Simulation summary

When TiNb2N in P4/nmm (at the lattice parameters of HfNb2N) is calculated with r2SCAN+SOC, the density of states within about 0.2 eV of the Fermi energy is 0.677 states/eV per atom.
We ran PBEsol+SOC on FeZn in Pm-3m and found that its density of states within about 0.2 eV of the Fermi energy is 1.003 states/eV per atom, its highest spin moment of any atom is 2.315 μB and its largest magnitude of the atomic orbital moment μ_L is 0.103 μB.
When SrP in C2/m is calculated with PBEsol, the density of states within about 0.2 eV of the Fermi energy is 0.137 states/eV per atom.
When B3AlPSb3 in R3m is calculated with HSE06, the density of states within about 0.2 eV of the Fermi energy is 0.139 states/eV per atom.
When SnMoS4 in Cm is calculated with rVV10, the density of states within about 0.2 eV of the Fermi energy is 0.353 states/eV per atom.
We ran PBEsol on BaPt2In2 in I4/mmm and found that its density of states within about 0.2 eV of the Fermi energy is 0.584 states/eV per atom, its direction-averaged ω_p is 5.276 eV, its in-plane Drude plasma frequency is 5.580 eV, its unscreened plasma frequency along c is 4.610 eV, its mean ρ_0 × λ over crystal directions is 12.38 10⁻¹⁶ Ω m² and its basal-plane ρλ is 10.73 10⁻¹⁶ Ω m².
We ran HSE06 on Ti2TaGe3 in Pmmm and found that its density of states within about 0.2 eV of the Fermi energy is 0.568 states/eV per atom.
When Ti2HfNbRu4 in P4/mmm is calculated with optPBE-vdW, the density of states within about 0.2 eV of the Fermi energy is 0.623 states/eV per atom.
When CaTiPd2 in P4/mmm is calculated with r2SCAN, the density of states within about 0.2 eV of the Fermi energy is 0.701 states/eV per atom, the direction-averaged ω_p is 4.201 eV, the in-plane Drude plasma frequency is 4.679 eV, the unscreened plasma frequency along c is 3.027 eV, the mean ρ_0 × λ over crystal directions is 12.60 10⁻¹⁶ Ω m² and the basal-plane ρλ is 10.85 10⁻¹⁶ Ω m².
When Lu2B in Fm-3m is calculated with PBEsol+U, the density of states within about 0.2 eV of the Fermi energy is 0.774 states/eV per atom and the mean Fermi velocity ⟨v_F⟩ is 3.573 10⁵ m/s.
We ran LDA on InPbTe in R-3m and found that its density of states within about 0.2 eV of the Fermi energy is 0.127 states/eV per atom.
We ran PBEsol on Pb2Fe2OS2F2 in I4/mmm (at 6 gigapascals) and found that its density of states within about 0.2 eV of the Fermi energy is 0.566 states/eV per atom.
We ran r2SCAN-L on Zr3Ti3Te4 in Amm2 (+2% uniaxial strain parallel to [100]) (remark: doubtful) and found that its density of states within about 0.2 eV of the Fermi energy is 0.529 states/eV per atom.
We ran mBEEF on MgPt5 in Cmmm (+1.5% uniaxial strain parallel to [100]) and found that its density of states within about 0.2 eV of the Fermi energy is 0.732 states/eV per atom.
When V3CuN in Pm-3m is calculated with r2SCAN, the density of states within about 0.2 eV of the Fermi energy is 0.953 states/eV per atom.
We ran r2SCAN on GaAl3As2Bi2 in P3m1 (at the lattice parameters of GaAl3As2Sb2) and found that its density of states within about 0.2 eV of the Fermi energy is 0.035 states/eV per atom.